When RaMg2S3 [Immm] is calculated with r2SCAN meta-GGA, the electron m* (∥ a) is 0.34 m_0, the m_e*[001] is 0.52 m_0 and the electron effective mass along b is 0.60 m_0.
We ran r2SCAN meta-GGA on Pt1 Sr3 Zn2 [Pnma] and found that its Fermi-level DOS projected onto Sr 4d orbitals (per eV per Sr atom) is 0.73, its Fermi-level DOS projected onto Pt 5d orbitals (per eV per Pt atom) is 0.17 and its Fermi-level DOS projected onto Zn 3d orbitals (per eV per Zn atom) is 0.006.
When Sc1 Si3 V4 [Amm2] is calculated with r2SCAN meta-GGA, the d(log moment)/d(log volume) is 4.81 and the bulk modulus is 133 GPa.
We ran r2SCAN meta-GGA on Hf2ZnGe [P21/m] and found that its absorptive part of the interband relative permittivity at 0.5 eV is 29, its absorptive part of the interband relative permittivity at 0.75 eV is 24, its absorptive part of the interband relative permittivity at 1 eV is 20, its absorptive part of the interband relative permittivity at 1.25 eV is 19, its absorptive part of the interband relative permittivity at 1.5 eV is 15 and its absorptive part of the interband relative permittivity at 2 eV is 14.